Calculated properties

single Zn adatom on Si(100)-(2×1), with one OH and one H on each dimer, and every OH on the same side of the row | rev-vdW-DF2 (remark: the same calculation in r2SCAN+rVV10 missed its lab check on barriers; the adatom is only metastable, as it can react with the surface; the search for paths was incomplete; a lower route may have been missed; the saddle is unconfirmed) | lowest-barrier direction's hop activation energy 0.137 eV
a single Mo adatom on two layers of pseudomorphic Ti on Ta(110) | DFT-PBEsol (remark: not checked against measurements; the program warned about an electronic state; the added element's arrangement is assumed) | lowest-barrier direction's hop activation energy 0.486 eV
W/Pd(2 ML)/Ru(0001) (single adatom, pseudomorphic film) | r²SCAN+rVV10 (remark: not checked against measurements; the added element's arrangement is assumed) | lowest-barrier direction's hop activation energy 0.134 eV | adatom–surface atom exchange barrier, E$_{ex}$ 0.615 eV
one adsorbed Ti atom on a (110)-oriented W substrate compressed by 1.5% along both in-plane directions | RPBE (remark: not checked against measurements) | lowest-barrier direction's hop activation energy 0.457 eV